DFT results

At the HSE06 on r2SCAN+rVV10 geometries level, layered hexagonal phase of GaN with silicon on 6.25% of the cation sites and a compensating cation-vacancy concentration of 2.08% of those sites, constrained to stay flat (zero external stress, random alloy modelled by one Ga44Si3N48 SQS) (remark: this method missed its lab check) shows a calculated VBM–CBM gap (counting any defect levels) of 2.63 eV.
At the r2SCAN+rVV10 level, the reaction [C6H4N3]* + MoO2Cl2 → Cl* + [C6H4N3]MoO2Cl at a full inhibitor layer of benzotriazole (bound by benzotriazole + OH* → C6H4N3* + H2O; 2.1 per nm²) on amorphous SiO2 surface with an OH density of 4.1 nm⁻² (1.45 nm² surface unit cell) (remark: an unconfirmed saddle; one patch of a glass that a learned potential made; the slab has a lower form) shows a TS bond length of the reacting Mo–N pair of 3.11 Å, a TS bond length of the reacting Cl–Si pair of 2.13 Å, a TS bond length of the reacting Mo–Cl pair of 2.74 Å and a TS bond length of the reacting N–Si pair of 2.60 Å.
According to r2SCAN+rVV10 on rescaled rev-vdW-DF2 geometries, Al/Ni-terminated NiAl(110) with one Ni atom 0.2 Å below the surface replaced by Sn (Sn shifts off the site during geometry optimization) (remark: the same calculation in rev-vdW-DF2 missed its lab check on pure metals) has a substitution energy (Sn taken from solid α-Sn, Ni returned to ferromagnetic solid Ni) of 0.30 eV and an impurity segregation energy, E(this site) − E(same site type 4.2 Å deep) of -3.54 eV.
At the r2SCAN ΔSCF on r2SCAN+rVV10 geometries level, a surface Zn atom (bonded to 3 O, and to O of the adsorbate; 1.6 Å below the adsorbate-free surface's top heavy atom) beside intact adsorbed H2O on pristine surface of amorphous InGaZnO4 (θ = 0.86 nm⁻²) (remark: its lab check passed, but had no case like this; one small patch, and a learned potential made the glass; its calibration, in a metal, may not carry over; at best metastable, as a reacted form is lower) shows a Zn 2p3/2 core ionization energy (relative to the vacuum level of the surface with no adsorbate, calibrated using one experimental peak) of 1027.59 eV.
At the HSE06 on r2SCAN geometries level, an O atom (bonded to 3 In and 1 Ga; 3.55 Å from the defect) at an O vacancy (charge +2; the missing O was bonded to 2 In and 1 Zn; nearest metals Zn at 2.0 Å, In at 2.4 Å, In at 2.6 Å, In at 3.1 Å and Zn at 3.1 Å) in amorphous In-Ga-Zn-O (In:Ga:Zn = 4:2:3) (remark: such values missed their lab check; a learned potential made the glass; the sign means little, as η is near 1) shows a ¹⁷O quadrupolar coupling constant C_Q of 1.56 MHz.
At the CCSD(T) with measured sublimation enthalpies level, the reaction MoF6(g) + 2 (CH3)3CNH2(g) → Mo(s) + 2 CH3C(CH2)CH3(g) + N2(g) + 6 HF(g) shows a 298 K reaction enthalpy of 1.16 eV.
At the LAK ΔSCF on r2SCAN geometries level, a Zn atom (neighbours O at 1.84, 1.89 and 1.96 Å; nearest metal Ga at 3.03 Å) in amorphous In-Ga-Zn oxide (In:Ga:Zn = 2:1:1) (defect-free, quenched sample 6) (remark: not checked against measurements; a learned potential made the glass) shows a Zn 2p core-level binding energy shift relative to the Zn average in the defect-free film of 0.45 eV.
At the HSE06 ΔSCF on r2SCAN+rVV10 geometries level, an O atom (in O3Ru; bonded to Ru, and to 2 Si of the surface; one of 2 alike) of reacted RuO4 (split into O2Ru (on Si) and 2 × O (on Si)) on Si(100)(2×1) with 0.5 ML OH and 0.5 ML H paired on each dimer, with OH confined to one side of the row (θ = 0.85 nm⁻²) (remark: its lab check passed, but had no case like this; other products may be lower) shows an O 1s core ionization energy (relative to the vacuum level of the surface with no adsorbate, calibrated using one experimental peak) of 535.96 eV.